## rutile stannic oxide (P4₂/mnm, #136), V_Sn, charge -3, spin 1/2, about C1 symmetry, nucleus: Sn with 6 O at 1.94 to 2.10 Å, 4.74 Å from the atom with the most spin
DD-PBE0 on HSE06 geometries results
remark: the isotropic part lacks core polarization
isotropic ¹¹⁹Sn hyperfine coupling constant A_iso: 12.3 MHz
A_dip(¹¹⁹Sn) (A∥ = A_iso + 2A_dip): -1.07 MHz